- InAlAsSb in Cm, neutral In vacancy (next to 3 As and 1 Sb), 32-atom cell, from the pure elements: DFT-LDA (remark: doubtful: it includes the strain energy of another functional's geometry) formation enthalpy 3.18 eV
- ScWCr4 in F-43m, neutral Cr-on-Sc antisite, 24-atom cell, from the pure elements: DFT-LDA (remark: doubtful: it includes the strain energy of another functional's geometry) formation enthalpy 1.77 eV
- CsNbP2O8 in C2/m, neutral phosphorus interstitial (P_{i}), 36 atoms per supercell, pure elements as reference: r2SCAN meta-GGA formation enthalpy 3.35 eV
- TiNbAlN in P-6m2, neutral vacant nitrogen site (Va_{N}), 32 atoms per supercell, pure elements as reference: DFT (PBEsol) formation enthalpy 3.74 eV
- Sr3GeO in Imma, neutral germanium interstitial (Ge_{i}), 30 atoms per supercell, pure elements as reference: r2SCAN meta-GGA formation enthalpy 1.38 eV
- Sn5Ge8Si in Cm, neutral Ge vacancy (site 6 of 8), 42-atom cell, from the pure elements: DFT (PBEsol) (remark: doubtful) formation enthalpy 1.07 eV
- Mn2RuC6N6 in P-31m, neutral N-on-C antisite, 30-atom cell, from the pure elements: r2SCAN meta-GGA formation enthalpy 1.20 eV
- Na2NiFeF7 in Imma, neutral Fe vacancy, 44-atom cell, from the pure elements: r2SCAN meta-GGA (remark: not the ground state; doubtful: it includes the strain energy of another functional's geometry) formation enthalpy 9.20 eV
- BaYCu2Ge2 in P-3m1, neutral oxygen interstitial defect (O_{i}), 24 atoms per supercell, pure elements as reference: DFT (PBEsol) formation enthalpy -3.51 eV
- La5Ir2Sn in Fmmm, neutral tin interstitial (Sn_{i}), 32 atoms per supercell, pure elements as reference: r2SCAN+SOC (remark: doubtful: it includes the strain energy of another functional's geometry) formation enthalpy -0.10 eV
- Ca2Au8Sn in P-1, neutral calcium interstitial (Ca_{i}), 33 atoms per supercell, pure elements as reference: DFT (PBEsol) (remark: doubtful: the cell, or its vacuum, may be too small for this result) formation enthalpy -0.82 eV
- SrAg2GaSn in Imm2, neutral silver-on-gallium antisite (Ag_{Ga}), 25 atoms per supercell, pure elements as reference: HSE06 hybrid DFT (remark: doubtful: it includes the strain energy of another functional's geometry) formation enthalpy 0.60 eV
- KLi2F3 in I4/mmm, neutral vacant lithium site (Va_{Li}), 54 atoms per supercell, pure elements as reference: r2SCAN meta-GGA formation enthalpy 6.90 eV
- W2MoVSe8 in Pmm2, neutral vacant selenium site (Va_{Se}) (site 4 of 4), 24 atoms per supercell, pure elements as reference: r2SCAN+rVV10 (remark: doubtful: the cells may be in different spin or electronic states, so their differences needn't come from the stated change) formation enthalpy 2.47 eV
- TaIr5 in Cmmm, neutral vacant tantalum site (Va_{Ta}), supercell size: 36 atoms, chemical potential limit: Ta-rich: DFT (PBEsol) formation enthalpy 4.88 eV
- Ti3Mo2Si3 in Amm2, neutral Si vacancy (site 3 of 4), 32-atom cell, from the pure elements: HSE06 hybrid DFT (remark: doubtful: it includes the strain energy of another functional's geometry) formation enthalpy 3.89 eV
- ZrAgCu in P-6m2, neutral Zr vacancy, 36-atom cell, from the pure elements: r2SCAN+SOC (remark: doubtful: it includes the strain energy of another functional's geometry) formation enthalpy 2.35 eV
- ordered PbHf0.5Ti0.5O3 in Cm, neutral vacant oxygen site (Va_{O}) (site 2 of 4), 30 atoms per supercell, pure elements as reference: DFT (PBEsol) formation enthalpy 5.09 eV
- FrY2F7 in Cmmm, neutral yttrium interstitial (Y_{i}), 30 atoms per supercell, pure elements as reference: DFT (PBEsol) formation enthalpy 4.09 eV
- Ba3SbO6 in R-3, neutral O interstitial, 30-atom cell, from the pure elements: r2SCAN meta-GGA formation enthalpy -0.11 eV
- Ni6InSn in P-6m2, neutral Ni vacancy (site 2 of 2), 24-atom cell, from the pure elements: AM05 (remark: doubtful: it includes the strain energy of another functional's geometry) formation enthalpy 1.04 eV
- Sr2Pd4SnSb3 in P-4m2, neutral O interstitial, 30-atom cell, from the pure elements: DFT (PBEsol) formation enthalpy -2.00 eV
- SrLaRu2Ge2 in P4mm, neutral ruthenium-on-lanthanum antisite (Ru_{La}), 24 atoms per supercell, pure elements as reference: DFT-LDA (remark: doubtful: it includes the strain energy of another functional's geometry) formation enthalpy 4.48 eV
- FeNiZn2 in P4mm, neutral iron-on-zinc antisite (Fe_{Zn}) (next to 4 Ni and 8 Zn), 32 atoms per supercell, pure elements as reference: BEEF-vdW (remark: doubtful: it includes the strain energy of another functional's geometry) formation enthalpy 0.35 eV
- InGa2Al5N8 in C222, neutral Al-on-Ga antisite, 32-atom cell, from the pure elements: DFT (PBEsol) formation enthalpy -1.75 eV
- Ba2Ag6As5 in I4/mmm, neutral vacant barium site (Va_{Ba}), 26 atoms per supercell, pure elements as reference: optB88-vdW (remark: doubtful: it includes the strain energy of another functional's geometry) formation enthalpy 3.63 eV
- Sc4SbTe3 in I4/mmm, neutral scandium interstitial (Sc_{i}), 32 atoms per supercell, pure elements as reference: r2SCAN meta-GGA (remark: doubtful: it includes the strain energy of another functional's geometry) formation enthalpy 4.23 eV
- Nb5W3 in P4/mmm, neutral tungsten-on-niobium antisite (W_{Nb}) (site 2 of 3), supercell size: 32 atoms, chemical potential limit: Nb-rich: r2SCAN+SOC (remark: doubtful: it includes the strain energy of another functional's geometry) formation enthalpy -0.06 eV
- Nb7Mo in P4/mmm, neutral vacant niobium site (Va_{Nb}) (site 3 of 4), supercell size: 32 atoms, chemical potential limit: Nb-rich: DFT (PBEsol) formation enthalpy 2.94 eV
- ordered Ge0.6Si0.4 in I-4m2, neutral germanium-on-silicon antisite (Ge_{Si}) (site 1 of 2), supercell size: 30 atoms, chemical potential limit: Si-rich: DFT-LDA (remark: doubtful: it includes the strain energy of another functional's geometry) formation enthalpy -0.12 eV
- NbW3S3Se5 in P3m1, neutral niobium-on-tungsten antisite (Nb_{W}) (site 3 of 3), 36 atoms per supercell, pure elements as reference: MS-PBEl (remark: doubtful: it includes the strain energy of another functional's geometry) formation enthalpy -0.88 eV
- La2Pt3SnSi4 in P-4m2, neutral vacant platinum site (Va_{Pt}) (5-fold site), 30 atoms per supercell, pure elements as reference: MS-PBEl (remark: doubtful: it includes the strain energy of another functional's geometry) formation enthalpy 2.08 eV